compound	symmetry	system	theory	remark	result
Al3RuNi	Cmmm	superlattice with 1/1 periodicity	HSE03	-	DOS near EF (about ±0.4 eV) 0.356 states/eV per atom
Nb2Co4AlGa	P4/nmm	2 + 2 superlattice	MACE-MPA-0 (machine-learned potential)	-	enthalpy of formation -0.36 eV/atom
cubic NbCaO3	-	-	TPSS	-	DOS near EF (about ±0.4 eV) 0.241 states/eV per atom
Rh3Ir3Pu2B4	P6/mmm	superlattice with 2/2 periodicity	DFT (r2SCAN)	doubtful: differences from other cells or methods may come from unequal k-meshes, smearings or other settings	magnetic moment per atom 0.88 Bohr magnetons per atom